Simulation summary

transition-state theory with Eckart tunneling on r2SCAN-D4//ωB97X-D3(BJ) run on gas-phase protolysis Pt(MeCp)(CH3)3 + H2O2 → Pt(MeCp)(CH3)2(OOH) + CH4 (remark: the same calculation in ωB97M-V missed its lab check on rates) finished: log10 of the high-pressure-limit rate constant (cm³ molecule⁻¹ s⁻¹) at 100 °C = -31.9, log10 of the high-pressure-limit rate constant (cm³ molecule⁻¹ s⁻¹) at 200 °C = -28.4, log10 of the high-pressure-limit rate constant (cm³ molecule⁻¹ s⁻¹) at 300 °C = -26.1, log10 of the high-pressure-limit rate constant (cm³ molecule⁻¹ s⁻¹) at 400 °C = -24.4
r2SCAN on r2SCAN+rVV10 geometries run on bare Mo(110) slab, intact adsorbed H2O, coverage = 0.89/nm2 (remark: at best metastable, as a reacted form is lower) finished: work function Φ of the adsorbate/substrate system = 4.12 eV
r2SCAN+rVV10 run on zinc blende Al0.67Sc0.33N with Gd on 2.08% of the cation sites, stress-free, one quasi-random Al31Sc16GdN48 cell finished: effective coordination of N atoms = 3.8, average bond length of N = 1.956 angstrom
PW6B95-D3(BJ)//ωB97X-D3(BJ) run on the gas-phase silylation Mo(CH2CHCH2)Cp(CO)2 + Si2H6 → Mo(SiH3)Cp(CO)2 + SiH3CH2CHCH2 (remark: not checked against measurements) finished: Δ_rH(298 K) = 43.8 kJ/mol
r2SCAN run on amorphous phase of InGaZnO4 (270 K/ps quench), Zn atom (bonded to 4 O; to 5 O without the defect; 2.23 Å from the defect) at an O vacancy (charge 0; the missing O was bonded to 2 In, 1 Ga and 1 Zn; nearest metals Ga at 1.5 Å, Zn at 2.2 Å, In at 2.3 Å, In at 2.8 Å and Ga at 3.3 Å) (remark: such values missed their lab check; a learned potential made the glass) finished: ⁶⁷Zn C_Q = 28.0 MHz, asymmetry parameter η of the electric field gradient tensor = 0.60
optB88-vdW//rev-vdW-DF2 run on ligand-loss step Al(N(CH3)2)F_ads → AlF_ads + N(CH3)2_ads on the Al/Co-terminated CoAl(110) slab (remark: this method puts whole depositions too far uphill) finished: surface reaction energy ΔE, each adsorbate in its own cell = 0.25 eV
optB88-vdW//rev-vdW-DF2 run on the reaction Mo(N(CH3)2)4(g) + 2 SiH3N(CH3)2(g) → MoSi2(s) + 6 HN(CH3)2(g) (remark: this method missed its lab check, putting depositions too far uphill) finished: electronic energy change of the reaction, ΔE = -2.09 eV, free energy change of the reaction at 200 °C, 1 bar of each gas = -3.60 eV, free energy change of the reaction at 300 °C, 1 bar of each gas = -4.00 eV, free energy change of the reaction at 400 °C, 1 bar of each gas = -4.39 eV
r2SCAN+rVV10 run on gaseous (tert-butylimido)tris(ethylmethylamido)tantalum (Ta(NtBu)(NEtMe)3), C atom (bonded to 2 H, N and C; one of 3 alike), isolated molecule finished: d_C-H = 1.10 angstrom, d_C-N = 1.45 angstrom, length of the C–C bond = 1.52 angstrom
r2SCAN+rVV10 run on thiophene adsorbed on Co(0001), with a full layer of H in fcc hollows, adsorbed as the whole molecule, 1.19 per square nanometre (remark: at best metastable, as a reacted form is lower in r2SCAN+rVV10) finished: Q_Bader(adsorbate), net = 0.03 e, adsorbate-induced work function change = -0.20 eV, absolute net spin population of the adsorbate from Hirshfeld analysis = 0.00 μ_B
ωB97M-V/C-PCM//B3LYP-D4 run on rupture of the silicon–silicon bond in a Si(OH)3-SiH3 cluster representing silicon by two molecules of HF in aqueous medium, 1 M pre-complexed etchant, +3 explicit H2O, associative route (remark: this method missed its lab check; the change with temperature is unreliable) finished: decadic logarithm of the Eyring–Polanyi rate per bond in s⁻¹ at 80 °C with the pre-formed etchant complex at 1 mol dm⁻³ = -1.9
ωB97M-V with measured sublimation enthalpies and rev-vdW-DF2's formation energy of the solid run on reaction Ir(acac)3(g) + 5 AlH(CH3)2(g) → IrAl(s) + 4 AlH2(CH3)(g) + 3 CH2CCHCCH(g) + 6 CO(g) + 12 H2(g), acac: acetylacetonate (remark: this method missed its lab check) finished: change in enthalpy on reaction, ΔH, at 298 K = 19.41 eV
ωB97M-V//r2SCAN+rVV10 run on Si(110), with one H on each top Si atom, reaction Si-H* + PH2(tBu) → Si-PH2* + isobutane (PH2(tBu) = (tert-butyl)phosphine), 1.25 nm² cell (remark: not checked against measurements) finished: ΔE, separated reactants → separated products = -0.62 eV
rev-vdW-DF2//r2SCAN+rVV10 run on amorphous HfO2 with 6.7×10¹⁴ OH/cm², reaction Hf(NMe2)4 → HfC8H24N4(H)* (in which the surface's O-H bond parts, with what it took from the surface in brackets; Hf(NMe2)4 = tetrakis(dimethylamido)hafnium) at a full inhibitor layer of (dimethylamino)trimethylsilane (bound by SiMe3(NMe2) + H* → SiC3H9* + C2H7N; 2.5 per nm²), surface cell area 1.19 nm² (remark: not checked against measurements; a product has no bond to the surface, and might desorb; one patch of a glass that a learned potential made) finished: reaction energy before product desorption, relative to the separated reactants = -0.58 eV
r2SCAN run on amorphous In-Zn oxide (In:Zn = 1:1), O atom (bonded to 4 In; 3.99 Å from the defect) at interstitial H (charge +1; as a hydroxyl; nearest metals Zn at 2.2 Å, Zn at 2.3 Å, In at 2.4 Å, Zn at 2.8 Å and In at 2.9 Å) (remark: not checked against measurements; a learned potential made the glass; without the cell's charged background, about 0.2 eV higher per unit of positive charge; with the core hole its sign may differ) finished: initial-state O 1s core-level binding energy shift relative to the O average in the defect-free film = 0.22 eV, O 1s BE shift (initial state only, same atom, defective minus pristine) = 0.02 eV
transition-state theory on r2SCAN+rVV10 with PBEsol's prefactor run on Rh/Rh(111), single adatom at an A-type step with alternating Rh and Ag edge atoms (remark: this method missed its lab check on barriers; the adatom is metastable, as it's lower once it enters or rearranges the surface; the program warned about an electronic state; the slab's magnetism may be an artefact; the added element's arrangement is assumed) finished: hopping rate per path for step descent at 25 °C = 7.1e-08 s⁻¹, hopping rate per path for step descent at 100 °C = 0.00059 s⁻¹, hopping rate per path for step descent at 250 °C = 18 s⁻¹, hopping rate per path for step descent at 400 °C = 5300 s⁻¹
HSE06 on r2SCAN geometries run on amorphous In-Ga-Zn-O (In:Ga:Zn = 1:3:6), In atom (neighbours O at 2.06, 2.10, 2.11, 2.27 and 2.27 Å; nearest metal Zn at 3.03 Å; 2.48 Å from the defect) at an O vacancy (charge +1; the missing O was bonded to 3 In and 1 Zn; nearest metals In at 2.3 Å, Zn at 2.5 Å, In at 2.5 Å, In at 2.6 Å and In at 3.0 Å) (remark: a learned potential made the glass; it may ionize in a larger cell; this form is never the stable one in HSE06) finished: s-orbital spin population in the atom's PAW sphere = 0.004 electrons, p contribution to the atom's net spin in its projector augmented-wave (PAW) sphere = 0.000 electrons, atomic d spin population ρ_d within the PAW radius = 0.000 electrons
one-shot HSE06 on r2SCAN+rVV10 orbitals and geometries run on free-standing (001) slab of tetragonal (P42/nmc) Hf0.5Zr0.5O2 with 6 cation layers, indexed on a 3.6 × 3.6 × 5.2 Å cell, Hf and Zr in alternate planes, at +3% biaxial strain, bare, held to its symmetry (remark: not checked against measurements) finished: parent-crystal energy at the film's strain, referenced to the bulk monoclinic P21/c phase at zero strain = 241.0 meV per cation
ωB97M-V//ωB97X-D3(BJ) run on gaseous NbF3(NCO), name: trifluoro(isocyanato)niobium (remark: not checked against measurements) finished: adiabatic ionization energy = 7.79 eV
rev-vdW-DF2 run on atomic H adsorbed on Ru/Si-terminated CsCl-type RuSi(110) precovered with 1.2 dmbd per nm², 1.7 nm² cell, dmbd: 2,3-dimethylbutadiene finished: d_min(H–Ru), adsorbate H to surface Ru = 1.65 angstrom
rev-vdW-DF2//r2SCAN+rVV10 run on Cu(111) (clean surface), reaction Hf(NMe2)4 → Hf(NMe2)3* + NMe2* (Hf(NMe2)4 = tetrakis(dimethylamido)hafnium) at a full inhibitor layer of 1-octanethiol (bound by OctSH → C8H17S* + ½ H2; 6.1 per nm²), surface cell area 1.48 nm² (remark: not checked against measurements; a structure isn't fully relaxed; a surface atom is drawn up, over an unknown barrier; from a constrained structure, not a true saddle; its electronic state is in doubt) finished: energy of the transition state with respect to the separated reactants = 3.35 eV, barrier height measured from the adsorbed state = 3.80 eV
transition-state theory on rev-vdW-DF2//r2SCAN+rVV10 run on Ru(0001) (clean surface), trihydrido(trimethylamine)aluminium adsorbed, A = 1.01 nm², P = 10 Pa (remark: this method missed its lab check on desorption) finished: log10 of the equilibrium fractional coverage by the intact molecule at 250 °C, ignoring reactions = 0.0
LAK with a full core hole on r2SCAN geometries run on amorphous In-Ga-Zn oxide (In:Ga:Zn = 3:1:2), O atom (neighbours Zn at 1.96 Å (which has 4 O), Zn at 2.06 Å (4 O), In at 2.11 Å (6 O), In at 2.13 Å (5 O)), defect-free, quenched sample 4, 1 eV broadening, energy scale calibrated to ZnO's measured peak (remark: such values missed their lab check; a learned potential made the glass) finished: oxygen K-edge XAS onset (0.25 Mb cross-section threshold) = 531.99 eV, normalized first moment of the O K-edge XAS spectrum over 528–548 eV = 538.71 eV, O K-edge XANES peak energy (peak 1 of 3) = 534.0 eV, position of the 2nd of 3 oxygen K-edge absorption peaks = 539.7 eV, O K-edge XANES peak position (peak 3 of 3) = 545.6 eV
PBEsol on rescaled r2SCAN geometries run on TaAs in I4_1md, no. 109, free-standing (001) slab, 1.76 nm thick,, asymmetric slab of 12 atomic layers, Ta-terminated top surface, 300 K, transport along the higher-conductivity in-plane <100> direction (remark: not checked against measurements) finished: width-normalized ballistic conductance = 8.15 G₀/nm, area-specific ballistic conductance G_bal/A = 0.361 ×10¹⁵ S/m², Sharvin conductance per unit area relative to the bulk value = 8.91, conductivity relative to bulk at the same constant relaxation time = 6.00, ratio of majority-spin to total ballistic conductance = 51 %
PBEsol ΔSCF on r2SCAN geometries run on cubic diamond (C), N substitutional complexed with an As substitutional, charge 0, atom: As with 1 N at 1.70 Å and 4 C at 1.79 to 2.26 Å, part of the defect (remark: such values missed their lab check) finished: ΔE_B(As 3d) relative to As_C (q = +1) = -1.57 eV